dried amorphous SiO2 with strained, exposed Si sites, 1.4 free OH/nm² and adsorbed F2, molecular adsorption, coverage 0.69 nm⁻² | ωB97M-V//r2SCAN+rVV10 (remark: the same calculation in r2SCAN+rVV10 missed its lab check; one small patch, and a learned potential made the glass; the surface is metastable, as it has a lower form; at best metastable, as a reacted form is lower in r2SCAN+rVV10) | adsorption energy, defined as E(adsorbate/surface) − E(surface) − E(free adsorbate) -0.22 eV
CoCp(CO)2 adsorbed on Si(100)-(2×1), with one F on each dimer atom, molecular adsorption, coverage 0.85 nm⁻² | ωB97M-V//r2SCAN+rVV10 (remark: not checked against measurements; at best metastable, as a reacted form is lower in r2SCAN+rVV10) | adsorption energy, defined as E(adsorbate/surface) − E(surface) − E(free adsorbate) -0.62 eV
adsorbed HO2 on hydroxylated alpha-Al2O3(0001), 15.3 bridging OH/nm², molecular adsorption, coverage 0.73 nm⁻² | HSE06-D3//r2SCAN+rVV10 (remark: not checked against measurements) | adsorption energy, defined as E(adsorbate/surface) − E(surface) − E(free adsorbate) -0.92 eV
InMe3 adsorbed on hydroxylated monoclinic HfO2(-111), with 2.3 terminal OH and 2.3 bridging OH per nm², coverage 0.76 per nm², intact | HSE06-D3//r2SCAN+rVV10 (remark: not checked against measurements) | adsorption energy, defined as E(adsorbate/surface) − E(surface) − E(free adsorbate) -1.41 eV